Computed values

Q: What does PET-OMat-S (machine-learned potential) give for MnWB4 (space group Immm)?
A: The frequency of the lowest Γ-point optical mode (negative values denote imaginary frequencies) is 86.85 cm^-1.

Task: estimate the PET-OMat-S (machine-learned potential) result for CeCuGe (space group P6_3/mmc) (-0.8% (0001) biaxial strain).
Answer: frequency of the lowest Γ-point optical mode (negative values denote imaginary frequencies) 57.81 cm^-1

Task: estimate the PET-OMat-S (machine-learned potential) result for Sc7AlN8 (space group Cmmm).
Answer: frequency of the lowest Γ-point optical mode (negative values denote imaginary frequencies) 165.0 cm^-1, orientation-averaged phonon thermal conductivity at 300 K 12.24 W m⁻¹ K⁻¹ and average lattice thermal conductivity of the isotopically pure crystal at 300 K 12.24 W m⁻¹ K⁻¹

Task: estimate the PBEsol result for Mg2CdZnO4 (space group R3m).
Answer: frequency of the lowest Γ-point optical mode (negative values denote imaginary frequencies) 95.78 cm^-1, orientation-averaged phonon thermal conductivity at 300 K 5.303 W m⁻¹ K⁻¹, in-plane (⊥ c) lattice thermal conductivity at 300 K 6.369 W m⁻¹ K⁻¹ and average lattice thermal conductivity of the isotopically pure crystal at 300 K 5.386 W m⁻¹ K⁻¹